Simulation summary

r²SCAN+rVV10 run on OH-terminated α-cristobalite SiO2(101) with 4.9 single Si-OH groups per nm², band of the Si-O stretch of O bonded to Ga and Si (one mode per cell) at the reacting site after the step O-H* + GaMe3 → O-GaMe2* + CH4, in-plane cell area of 1.6 nm² (remark: the product may have lower forms) finished: mean length of the stretching bonds = 1.597 Å, Cartesian force constant between the bond's two atoms (along the bond) = 29.8 eV/Å², share of the named motion in the band = 70 %
rev-vdW-DF2 run on Si (001) (2×1 phase, H-capped elsewhere), band of the symmetric B-H stretch of BH2 bonded to Ge and Si (one mode per cell) at the reacting site after the step BH3(g) → BH2* + H* (at the two atoms of one dimer (bare Si and bare Ge)), in-plane cell area of 2.4 nm² (remark: the product may have lower forms) finished: mean length of the stretching bonds = 1.211 Å